1. Al3MnY2 [R-3m, rhombohedral]: r²SCAN magnetization M 0.59 μB/atom
2. InZr3N [Cmcm, orthorhombic], Sb as a dilute alloying solute: r²SCAN E_sol(Sb) -2.04 eV, enthalpy of solution of Sb at saturation -0.06 eV, lattice volume change per dissolved antimony atom -1.8 Å³
3. zinc blende ZnS: r²SCAN+rVV10 mass density 4.18 g/cm3, cohesive energy 3.35 eV atom⁻¹; vs experiment: density = 4.1 g/cm³ (β (cubic), theoretical density), cohesive energy = 3.11 eV per atom (zincblende)
4. HfCu2Se3 [C2/m, monoclinic]: r²SCAN+rVV10 modulus of rigidity 28 GPa, Young's modulus 73 GPa
5. CrVO4-type InPO4 (010): band alignment in G0W0 (on r²SCAN's bands) ionization energy (G0W0) 10.81 eV, G0W0 electron affinity 5.09 eV
6. BaSi2O2N2 [Pbcn, orthorhombic]: HSE calculated band gap E_g 4.46 eV; vs experiment: BaSi2O2N2 (phase not stated): band gap = 6.6 eV
7. SrCaTbBiO6 [P21]: r²SCAN+rVV10 (remark: 4f moments left out) magnetization M 0.00 μB/atom
8. MnSn [P6/mmm], (10-10) surface: r²SCAN surface energy γ 0.96 J/m2
9. Ir2Zr2Ca [I4/mmm, tetragonal]: r²SCAN formation energy from the elements -0.78 eV atom⁻¹
10. SnSrS3 [Pnma, orthorhombic]: an optimally tuned hybrid (PBE-based) SR exact-exchange weight from optimal tuning 30.9 %, spread of the WF selected for tuning 2.22 Å²
11. Al3Pt4Ca2 [Cmce, orthorhombic]: r²SCAN mean atomic volume 17.8 Å³ per atom
12. ZnTbGe [P6_3/mmc, hexagonal]: r²SCAN average vacancy-set energy 1.59 eV
13. Au6Zn8Sn [R-3], (11-23) surface: r²SCAN work function φ 4.37 eV
14. Rh2LiGe [Fm-3m, cubic]: r²SCAN formation energy from the elements -0.67 eV atom⁻¹
15. Bi3In2K (112) [P-42_1m, tetragonal]: r²SCAN+rVV10 surface energy γ 0.42 J/m2
16. Sc11Nb3O24 [P1]: HSE calculated smallest direct gap 4.84 eV, calculated fundamental gap including spin–orbit effects 4.80 eV